* gaseous TiEtCl3, name: trichloro(ethyl)titanium: ωB97M-V//ωB97X-D3(BJ) contribution of titanium 3d atomic orbitals to the molecular orbital holding the excess electron in the relaxed anion 79 %, contribution of chlorine 3p atomic orbitals to the molecular orbital holding the excess electron in the relaxed anion 12 %, proportion of the additional electron's orbital in the relaxed negative ion not described by the free atoms' occupied shells 7 %, r.m.s. radius of the attached electron's orbital in the geometry-optimised anion 1.2 Å
* methylated amorphous SiO2 (a model of SiOCH), with 2.8 Si-CH3 and 1.4 OH per nm², reaction acetone → C3H6O(CH3)* (in which the surface's Si-C bond parts, with what it took from the surface in brackets), 1.45 nm² cell, gas at 10 Pa: transition-state theory on r2SCAN+rVV10 (remark: this method missed its lab check on sticking probabilities; one patch of a glass that a learned potential made; the slab may have a lower form; with estimated vibrations) log₁₀ of the Arrhenius prefactor for the surface reaction starting from the adsorbed state, in s⁻¹, at 250 °C 12.0, lg(k/s⁻¹) for the reaction starting from the adsorbed state, 250 °C -16.4
* Hf0.5Zr0.5O2, tetragonal, S.G. P42/nmc, cation sites 6.25% La and 6.25% Ta, fully relaxed Hf14Zr14La2Ta2O64 supercell, one special quasi-random structure: r2SCAN+rVV10 density (ρ) 8.313 g/cc, effective polar phonon wavenumber 187 cm^-1
* gaseous MoF5(NHtBu), name: (tert-butylamido)pentafluoromolybdenum: ωB97X-D3(BJ) shortest Mo–F bond length (central atom to ligand) 1.829 Å, maximum Mo–F distance (central atom to ligand) 1.849 Å, r(Mo-N) 1.897 Å, minimum bond angle θ(F–Mo–F) 85 °, ∠(F–Mo–F)_max 168 °, narrowest F–Mo–N angle 79 °
* gaseous CdI2 in the saturated vapor over solid CdI2, layered structure, space group P-3m1, 1 formula unit per primitive cell: r2SCAN+rVV10//rev-vdW-DF2 (remark: the same calculation in rev-vdW-DF2 missed its lab check on differences between like compounds; melting and decomposition are ignored) y_i at T_sat(1 Torr) 0.98
* a shorted capacitor of polar (Pca21) Hf0.5Zr0.5O2 (001) between W(110) electrodes, 8 cation planes thick, ordered alloy, bcc W strained to fit the film, abrupt single-domain model, polarization counted from cubic fluorite, with 1/2 F added for each outermost cation at its top interface, polarized away from the top interface: RPBE on r2SCAN+rVV10 geometries (remark: the same calculation in HSE06 missed its lab check) n-type SBH (polarization away from the interface) 1.27 eV, Schottky barrier for electrons Φ_Bn (P toward the contact) 1.69 eV, hole SBH at the interface on the tail side of the polarization vector 2.89 eV, E_F − E_V at the interface that the polarisation points towards 2.47 eV
* VN (P-6m2), Cu migration by the interstitial mechanism: r2SCAN (remark: not checked against measurements) barrier to long-range 3D migration 2.97 eV, E_sol of Cu at the highest saddle point (μ_Cu = E_bulk) 11.65 eV
* orthorhombic Al3Ni (Pnma), off-center Cl on the Al site, Al(8d) site: LAK + defect scattering theory (remark: not checked against measurements) Δρ_0,avg/c in the dilute limit 38.5 μΩ cm per at.%
* O vacancy holding one H in amorphous In-Zn oxide (In:Zn = 1:5), E_F at the CBM, chemical potentials referenced to ½O2 and ½H2: HSE06 (remark: a learned potential made the glass; not checked against measurements; some of its traps are shallow in r2SCAN, and may ionise in a larger cell) standard deviation of the formation energy over sites, charge state -1 0.57 eV
* Si, defect pair of a substitutional germanium impurity and a hydrogen interstitial, charge 0, spin 1/2, about C3v symmetry, nucleus: Si with 4 Si at 2.35 to 2.36 Å, 5.75 Å from the atom with the most spin, mean of 3 alike: r2SCAN on HSE06 geometries (remark: this charge is never the stable one; probably depends on the cell's size; the isotropic part lacks core polarization) isotropic hyperfine interaction with the ²⁹Si nucleus -9.51 MHz, ²⁹Si anisotropic HFCC A_aniso (A∥ = A_iso + 2A_aniso) -0.32 MHz
* orthorhombic ZrRhP (Pnma), r²SCAN meta-GGA geometry, axes labelled c, a, b from longest to shortest: r2SCAN (remark: its Fermi surface is small, so slight doping could change this greatly) ⟨v_F⟩ 3.15 ×10⁵ m/s
* oxygen adatom on a clean platinum (111) surface, adsorbate density 0.94 nm^-2: vdW-DF2 shortest adsorbate–surface O–Pt distance 2.08 Å
* SOCl2 on clean RuAl(110), molecular adsorption, coverage 1.00 nm⁻²: r2SCAN+rVV10 (remark: partly dissociated, with a bond stretched by over 18%; at best metastable, as a reacted form is lower in r2SCAN+rVV10) Bader charge on the adsorbate (net, positive for electron loss) -1.24 e, Δφ upon adsorption 0.37 eV
* aqueous half-reaction [Fe(CH3N5)(OH)(H2O)4]²⁺ + e⁻ ⇌ [Fe(CH2N5)(H2O)5]⁺, ligand, in any protonation state: 5-aminotetrazolate: LC-ωPBE-D3(BJ)/SMD//B3LYP-D4 with no outer waters and a literature proton hydration energy (remark: the same calculation in ωB97M-V/SMD missed its lab check; the method's mean absolute error on like measurements is 0.44 V) E° vs SHE 1.06 V
* polar orthorhombic ZrO2 with both Si substitution (3.12% of cation sites) and uncompensated O-site vacancies (3.12% of O sites), fully relaxed Zr31SiO62 supercell, one special quasi-random structure: r2SCAN+rVV10 (remark: not checked against measurements) a-axis lattice parameter 5.268 Å, b-axis lattice constant 5.045 Å, c-axis lattice constant 5.044 Å
* Al(EtCp) adsorbed on Al/Ni-terminated NiAl(110): r2SCAN+rVV10//rev-vdW-DF2 (remark: the same calculation in rev-vdW-DF2 missed its lab check on binding energies) adsorption Gibbs free energy ΔG_ads(T, p) at T = 200 °C and p = 10 Pa, harmonic approximation -1.67 eV, adsorption Gibbs free energy ΔG_ads(T, p) at T = 300 °C and p = 10 Pa, harmonic approximation -1.40 eV, adsorption Gibbs free energy ΔG_ads(T, p) at T = 400 °C and p = 10 Pa, harmonic approximation -1.12 eV